Computed values

A Ga atom (bonded to 4 O at 1.82 to 1.88 Å) (the lower in coupling of 2 such) in amorphous In-Ga mixed oxide with a molar In-to-Ga ratio of 1:1 (undefected host, quenched structure no. 3) was studied in DFT (r2SCAN) (remark: such values missed their lab check; a learned potential made the glass), where its ⁷¹Ga quadrupole coupling constant (C_Q) equals -9.4 MHz and its EFG asymmetry parameter η equals 0.74.
Within RPBE//rev-vdW-DF2, single-atom Cl adsorbate on the W(110) facet (remark: the same calculation in rev-vdW-DF2 missed its lab check) is found to have a surface binding energy of the adsorbate, Eb (negative if bound) of -3.68 eV and an E_form using HCl gas and H2 gas as references of -1.48 eV.
Within DFT (PBEsol), off-center H on Ta's site in Ta (space group Im-3m) (remark: not checked against measurements) is found to have a formation energy relative to the most stable H site of 2.80 eV.
Within HSE06 on r2SCAN geometries, an In atom (with a share of the trapped electrons; neighbours O at 2.09, 2.20, 2.20 and 2.33 Å; nearest metal In at 2.75 Å; 2.15 Å from the defect) at an O vacancy holding one H (charge -1; as H on metal; the missing O was bonded to 3 In; nearest metals In at 1.7 Å, In at 2.1 Å, In at 2.3 Å, Ga at 3.0 Å and Zn at 3.1 Å) in amorphous In-Ga-Zn oxide (In:Ga:Zn = 4:2:3) (remark: such values missed their lab check, which had only other elements; a learned potential made the glass; it may ionize in a larger cell; metals trap two of the electrons, and in HSE06 such forms are almost never as stable as charge +1) is found to have a ¹¹⁵In quadrupolar coupling constant C_Q of -229 MHz and an EFG asymmetry parameter η of 0.39.
An O atom (in O2S; bonded to S, and to Cu of the surface; one of 2 alike) of reacted SO2Cl2 (split into O2S (on Cu) and 2 × Cl (on Cu)) on uncovered (111) face of copper (coverage = 1.14/nm2) was studied in r2SCAN ΔSCF on r2SCAN+rVV10 geometries (remark: not checked against measurements; other products may be lower), where its O 1s XPS chemical shift referenced to O bonded to S in the free SO2Cl2 molecule after addition of the adsorbate-free surface's work function equals -3.93 eV, its O 1s BE shift, initial-state part (adsorbate-free surface WF added, reference: O bonded to S in gas-phase SO2Cl2) equals 0.11 eV and its O 1s core-level shift minus its initial-state part, both relative to O bonded to S in gas-phase SO2Cl2 and with the adsorbate-free surface work function added equals -4.04 eV.
substitutional Ge at a top-layer Si site of Ni/Si-terminated NiSi(010) (b < a < c setting) was studied in RPBE on rescaled rev-vdW-DF2 geometries (remark: the same calculation in rev-vdW-DF2 missed its lab check on pure metals), where its substitution energy E_sub (Ge on the Si site, elemental solid reference states) equals -0.13 eV and its E_segr from a like site at 5.0 Å depth to this site (negative if exothermic) equals -0.65 eV.
Within HISS, a dangling bond on an N atom bonded to three Ga, near Si3N4/polar-GaN interfaces (0.9 Å into the GaN from interface 2, the N face, (000-1), of GaN against Si3N4, total charge 0, reaction: N-H + H′2 → N-H′ + HH′) (remark: one path at one site in one model; not checked against measurements) is found to have a relative energy of the initial configuration (zero: neutral passivated defect alone + gaseous H2) of 0.14 eV and a product-state energy referenced to the isolated neutral passivated defect and gaseous H2 of 0.81 eV.
gadolinium-doped Hf0.5Zr0.5O2 in the polar Pca2_1 phase, Gd on 12.5% of cation sites with compensating V_O on 3.12% of O sites ((001) film, εxx = εyy = -2%, single SQS cell (Hf14Zr14Gd4O62)) was studied in DFT (r2SCAN) (remark: not checked against measurements), where its lattice parameter a equals 5.179 Å, its lattice parameter b equals 4.996 Å and its cell length c equals 5.221 Å.
Within RPBE on rescaled r2SCAN geometries, an isolated 1.72 nm thick (110) slab of cubic PtAl (space group P2_13) (30 atomic layers thick, Al outermost and Al/Pt second on each side, 0.65 Å apart before relaxation, current in the [001] direction at 300 K) (remark: not checked against measurements) is found to have a Sharvin conductance per width GSh/W at a Fermi-level offset of -0.2 eV of 7.03 G₀/nm, a Sharvin conductance per width GSh/W at a Fermi-level offset of -0.1 eV of 7.17 G₀/nm, a Sharvin conductance per width GSh/W at a Fermi-level offset of +0.1 eV of 7.22 G₀/nm and a Sharvin conductance per width GSh/W at a Fermi-level offset of +0.2 eV of 6.12 G₀/nm.
An O atom (neighbours In at 2.13 Å (which has 5 O), In at 2.16 Å (6 O), In at 2.22 Å (5 O), In at 2.31 Å (6 O)) in amorphous In-Ga mixed oxide with a molar In-to-Ga ratio of 3:1 (quenched, defect-free, sample ID 3, 1 eV broadening applied, energy calibrant: measured ZnO peak) was studied in r2SCAN with half a core hole (remark: not checked against measurements; a learned potential made the glass), where its oxygen K-edge photoabsorption cross section at peak 1 of 4 equals 1.62 Mb, its peak absorption cross section at the oxygen K edge (2nd peak out of 4) equals 0.63 Mb, its σ_abs at the 3rd of 4 O K-edge peaks equals 0.78 Mb and its absolute height of the 4th of 4 oxygen K-edge XAS peaks equals 0.42 Mb.
an Si2N• center near the Si4O5N2/Si(001) interface (z = 3.7 Å into amorphous Si4O5N2, with z = 0 at interface 2) was studied in hybrid DFT (HSE06) (remark: one site in one model), where its total spin magnetic moment (q = 0) equals 1 μ_B, its shortest interatomic distance from the N atom to a bonded neighbour, Si, charge state 0 equals 1.727 Å, its IAO charge on the nitrogen atom (q = 0) equals -0.78 e and its highest Hirshfeld atomic spin density, on N, q = 0 equals 0.75 μ_B.
the isolated neutral Be–O diatomic system (lowest electronic state found, classical scattering, repulsive part of the potential, vs. center-of-mass energy) was studied in scalar-relativistic CCSD(T) (remark: not checked against measurements; less sure, as one determinant describes the pair poorly), where its elastic momentum-transfer cross section Qm at 3000 eV equals 0.0495 Å².
Within PBEsol on r2SCAN geometries, the I1-type BSF on (0001) in hexagonal InAs (space group P6_3mc) (remark: not checked against measurements) is found to have a fault energy per unit area of -16.2 mJ/m².
Within r2SCAN+rVV10, the reaction Si-O + H2O → Si-OH + H-O of one molecule with one Si-O bond in boron-doped amorphous silica (4 B per 15 Si, Si30B8O72 supercell) (single reaction site picked for a low TS: breaking bond 1.62 Å, first shell of attacked Si 4 O, first shell of leaving O 2 Si, angle at leaving atom 149°) (remark: not checked against measurements; the glass is a bond-switching model) is found to have an energy of the pre-reaction complex relative to the gas-phase molecule and the bare glass of -0.23 eV.
Tricarbonyl(2,3-dimethylbutadiene)ruthenium adsorbed on a-TiO2 with a surface OH coverage of 4.1 per nm² (slab cell with a surface area of 1.46 nm²) was studied in transition-state theory on ωB97M-V//r2SCAN+rVV10 (remark: not checked against measurements; its electronic state is in doubt; one patch of a glass that a learned potential made), where its Arrhenius desorption activation energy of the intact molecule at 250 °C equals 0.95 eV, its log10 of the rate constant for non-dissociative desorption in s⁻¹ at 150 °C equals 6.8, its log10 of the rate constant for non-dissociative desorption in s⁻¹ at 250 °C equals 9.0, its log10 of the rate constant for non-dissociative desorption in s⁻¹ at 350 °C equals 10.5 and its log10 of the rate constant for non-dissociative desorption in s⁻¹ at 450 °C equals 11.5.
Within PBEsol + non-self-consistent spin-orbit coupling on rescaled r2SCAN geometries, a freestanding [2-1-10]-oriented nanowire, 0.96 nm in diameter, of hexagonal Os (space group P6_3/mmc) (14 atoms per unit cell, T = 300 K, transport along the wire axis) (remark: not checked against measurements; functionals differ widely on its moments) is found to have a Sharvin conductance of 13.2 G₀, a conductance per unit cross-section in the ballistic limit of 1.44 ×10¹⁵ S/m², a ballistic conductance per unit area relative to bulk of 1.27 and a (σ/τ)/(σ/τ)_bulk at equal constant τ of 0.773.
Within r2SCAN+rVV10, a top Ni atom (originally bonded to 5 Cl) carrying 2 NMe2 (the surface has 2 Cl fewer) on NiCl2(10-14) (A = 1.44 nm² per surface cell) is found to have a Bader net atomic charge (NAC) of Ni of 1.09 e, a net Bader charge of all ligands of -0.83 e, an outward displacement Δz of the nickel atom of 0.32 Å, a bond length from the Ni atom to its nearest bonded surface atom of 2.37 Å and a CN of Ni to the surface (remaining bonds, excluding ligands) of 3.
the gas-phase dissociative ionization e⁻ + MoO2Cl(OH) → MoOCl(OH)⁺ + O + 2 e⁻ was studied in ωB97M-V//ωB97X-D3(BJ) (remark: not checked against measurements), where its thermochemical threshold Eth(0 K) equals 14.71 eV.
Within r2SCAN+rVV10//rev-vdW-DF2, cyclo-CH2CH2CH2CH2CH2 adsorbed on the N/Ti-terminated TiN(100) surface (remark: the same calculation in rev-vdW-DF2 missed its lab check on binding energies) is found to have a ΔG of adsorption at 200 °C and a pressure of 10 Pa, harmonic adsorbate model of 0.61 eV, a ΔG of adsorption at 300 °C and a pressure of 10 Pa, harmonic adsorbate model of 0.84 eV and a ΔG of adsorption at 400 °C and a pressure of 10 Pa, harmonic adsorbate model of 1.07 eV.
The reaction Si-O + H2O → Si-OH + H-O of one molecule with one Si-O bond in phosphosilicate glass with one P to eight Si (modelled as Si32P4O74) (at one 1.62 Å bond picked as typical, with the attacked Si bonded to 4 O, and the leaving O to 2 Si at an angle of 148° to the bond) was studied in r2SCAN on r2SCAN+rVV10 geometries (remark: barely checked against measurements; the glass is a bond-switching model; probably about 0.2 eV too low, to judge by coupled cluster on molecules), where its reaction barrier measured from the free molecule and the empty glass equals 1.65 eV and its ΔE‡ relative to the molecule's lowest minimum beside the bond equals 1.70 eV.
Within detailed balance with unit sticking on optB88-vdW//rev-vdW-DF2, SiCl3N(CH3)2 adsorbed on the (111) facet of NiSi2 with Si as the terminating layer (remark: the same calculation in rev-vdW-DF2 missed its lab check on binding energies) is found to have a log10 k_des (s⁻¹) at 200 °C of 10.2, a log10 k_des (s⁻¹) at 300 °C of 11.4 and a log10 k_des (s⁻¹) at 400 °C of 12.2.
hydroxylated wurtzite ZnO(0001) with 5.6 bridging OH per nm², after replacing 1.8 OH per nm² by Cl (A = 1.08 nm² per surface cell) was studied in r2SCAN+rVV10 (remark: a rebuilt layer, which a real surface needn't reach; the polar slab has an unscreened field), where its average Bader charge, before surface modification, on surface Zn atoms that receive 1 added Cl equals 1.32 e, its mean atoms-in-molecules (AIM) Bader charge after the modification for surface Zn having 1 added Cl in its coordination shell equals 1.28 e, its initial mean bond distance to back-bonded O neighbours, intact bonds, for surface Zn that takes up 1 added Cl equals 2.022 Å and its mean Zn–O back-bond length after modification, intact back bonds of surface Zn bonded to 1 added Cl equals 1.993 Å.
Vacancies created by randomly removing N atoms in hexagonal TaN (space group P-6m2) (c = 5.9/100 per lattice site, or 12% relative to N sites only) was studied in DFT (PBEsol), where its density of states at the Fermi level equals 0.21 states/(eV atom).
The band of the O-H stretch of weakly hydrogen-bonded OH bonded to Si (3 modes per cell) at the reacting site before the step O-H* + Hf(OMe)4 → O-Hf(OMe)3* + MeOH on hydroxylated α-cristobalite SiO2(101) (single silanols, 4.9 OH/nm²) (A_cell = 1.6 nm²) was studied in rev-vdW-DF2 (remark: such values missed their lab check in r2SCAN+rVV10), where its harmonic vibrational frequency (intensity-weighted average) equals 3538 cm-1.